1. Pd$_5$In$_6$ (space group C2/m): DFT (LDA) electronic DOS in a window of about ±0.4 eV centered on the Fermi energy 0.359 states/eV per atom
2. Ag$_3$Sn (space group I4/mmm), substitutional cadmium impurity at the silver site (Cd$_\text{Ag}$) (site 1 of 2), 1/24 substitution: DFT-HSE06 electronic DOS in a window of about ±0.4 eV centered on the Fermi energy 0.261 states/eV per atom
3. La$_4$AgGa (space group P4/mcc), substitutional barium impurity at the lanthanum site (Ba$_\text{La}$), 1/16 substitution: DFT-HSE06 electronic DOS in a window of about ±0.4 eV centered on the Fermi energy 1.000 states/eV per atom
4. Al$_4$N$_2$PSb (space group Amm2): DFT (LDA) electronic DOS in a window of about ±0.4 eV centered on the Fermi energy 0.210 states/eV per atom
5. 1T-titanium(IV) selenide: HSE06+D3(BJ) electronic DOS in a window of about ±0.4 eV centered on the Fermi energy 0.164 states/eV per atom
6. SrRhAl4Si2 (space group P4/mmm), Hg substituting for Al, 1 in 16: DFT-HSE06 electronic DOS in a window of about ±0.4 eV centered on the Fermi energy 0.181 states/eV per atom
7. CeIrAlH$_2$ (space group P6$_3$/mmc), neutral cerium on the aluminum site (Ce$_\text{Al}$), 30 atoms per supercell: DFT-HSE06 electronic DOS in a window of about ±0.4 eV centered on the Fermi energy 0.356 states/eV per atom, spin polarization around the Fermi energy 10.63 %, largest on-site spin moment 0.938 Bohr magnetons
8. TaW$_3$N$_4$ (space group Pmm2), substitutional tin impurity at the tungsten site (Sn$_\text{W}$) (site 2 of 3), 1/12 substitution: DFT-PBEsol electronic DOS in a window of about ±0.4 eV centered on the Fermi energy 0.437 states/eV per atom
9. Y$_6$PSe$_3$S$_2$ (space group C2/m), neutral interstitial nitrogen (N$_\text{i}$), 36 atoms per supercell: DFT-PBEsol electronic DOS in a window of about ±0.4 eV centered on the Fermi energy 0.324 states/eV per atom
10. MgHf$_2$C (space group R3m), substitutional boron impurity at the carbon site (B$_\text{C}$), 1/7 substitution: HISS electronic DOS in a window of about ±0.4 eV centered on the Fermi energy 0.467 states/eV per atom
11. TiMo$_2$TaS$_8$ (space group P$\bar{6}$m2), neutral tantalum on the molybdenum site (Ta$_\text{Mo}$), 36 atoms per supercell: r²SCAN+rVV10 electronic DOS in a window of about ±0.4 eV centered on the Fermi energy 0.367 states/eV per atom
12. ScAgGa (space group P6$_3$/mmc): optPBE-vdW electronic DOS in a window of about ±0.4 eV centered on the Fermi energy 0.705 states/eV per atom
13. Ti2NbVSi4 (space group Pmmm): rMS-RPBEl electronic DOS in a window of about ±0.4 eV centered on the Fermi energy 0.543 states/eV per atom
14. Pd$_5$BiAs (space group P4/mmm), neutral bismuth on the palladium site (Bi$_\text{Pd}$) (11-fold site), 28 atoms per supercell: optB88-vdW electronic DOS in a window of about ±0.4 eV centered on the Fermi energy 0.532 states/eV per atom
15. NiPtSi$_4$ (space group P4/mmm): OFR2 electronic DOS in a window of about ±0.4 eV centered on the Fermi energy 0.292 states/eV per atom
16. Ta2PdSe6 (space group C2/m), Bi substituting for Se (site 2 of 3), 1 in 18: r²SCAN+D3(BJ) electronic DOS in a window of about ±0.4 eV centered on the Fermi energy 0.265 states/eV per atom
17. rock-salt yttrium monotelluride: r²SCAN+SOC electronic DOS in a window of about ±0.4 eV centered on the Fermi energy 0.541 states/eV per atom
18. Ag$_7$In (space group Fm$\bar{3}$m), substitutional tin impurity at the indium site (Sn$_\text{In}$), 1/4 substitution: DFT-r2SCAN electronic DOS in a window of about ±0.4 eV centered on the Fermi energy 0.234 states/eV per atom
19. Zr$_2$Ir$_3$PtSi$_4$ (space group P$\bar{4}$m2): SCAN+rVV10 electronic DOS in a window of about ±0.4 eV centered on the Fermi energy 0.344 states/eV per atom
20. YRh4B4 (space group P42/nmc), Ga substituting for B, 1 in 16: DFT-HSE06 electronic DOS in a window of about ±0.4 eV centered on the Fermi energy 0.296 states/eV per atom
21. Au3In (space group Pm-3m), neutral Au interstitial, 32-atom cell: r²SCAN+SOC electronic DOS in a window of about ±0.4 eV centered on the Fermi energy 0.288 states/eV per atom
22. CuGa$_4$AlO$_8$ (space group F$\bar{4}$3m), neutral missing gallium atom (v$_\text{Ga}$), 28 atoms per supercell: DFT-HSE06 (remark: doubtful: a missing or small moment may come from starting with too little spin, or none) electronic DOS in a window of about ±0.4 eV centered on the Fermi energy 0.126 states/eV per atom
23. Y10Ga3Bi3 (space group P-62m), Sc substituting for Y (next to 3 Bi, 2 Ga and 10 Y), 1 in 20: r²SCAN+SOC electronic DOS in a window of about ±0.4 eV centered on the Fermi energy 0.632 states/eV per atom
24. L12 Pt$_3$Ag, substitutional yttrium impurity at the silver site (Y$_\text{Ag}$), with 25% yttrium: SCAN electronic DOS in a window of about ±0.4 eV centered on the Fermi energy 0.759 states/eV per atom
25. Sc8N5 (space group R-3m), neutral Sc interstitial, 52-atom cell: r²SCAN-L electronic DOS in a window of about ±0.4 eV centered on the Fermi energy 0.428 states/eV per atom
26. TaVPt$_6$ (space group P4/mmm): DFT-r2SCAN (remark: doubtful) electronic DOS in a window of about ±0.4 eV centered on the Fermi energy 0.521 states/eV per atom, spin polarization around the Fermi energy 61.07 %
27. V$_2$CoNi$_2$Si$_4$ (space group P3m1): mBEEF electronic DOS in a window of about ±0.4 eV centered on the Fermi energy 0.545 states/eV per atom, spin polarization around the Fermi energy 16.85 %, largest on-site spin moment 0.908 Bohr magnetons
28. Si$_7$C$_3$ (space group Cm), substitutional aluminum impurity at the silicon site (Al$_\text{Si}$) (site 4 of 7), 1/21 substitution: SG4 electronic DOS in a window of about ±0.4 eV centered on the Fermi energy 0.151 states/eV per atom
29. HfZr$_2$MoN$_4$ (space group P3m1), substitutional niobium impurity at the hafnium site (Nb$_\text{Hf}$), 1/4 substitution: DFT-HSE06 electronic DOS in a window of about ±0.4 eV centered on the Fermi energy 0.356 states/eV per atom
30. CaTaPd$_6$ (space group P4/mmm): N12 electronic DOS in a window of about ±0.4 eV centered on the Fermi energy 0.340 states/eV per atom
31. W2FeB2 (space group P4/mbm), Se substituting for B, 1 in 12: DFT-r2SCAN electronic DOS in a window of about ±0.4 eV centered on the Fermi energy 0.467 states/eV per atom, spin polarization around the Fermi energy -6.36 %, total magnetic moment per cell 12.81 Bohr magnetons, largest on-site spin moment 2.135 Bohr magnetons
32. Ti$_5$NbAl$_2$C$_4$ (space group P3m1), neutral missing niobium atom (v$_\text{Nb}$), 48 atoms per supercell: MS0 electronic DOS in a window of about ±0.4 eV centered on the Fermi energy 0.322 states/eV per atom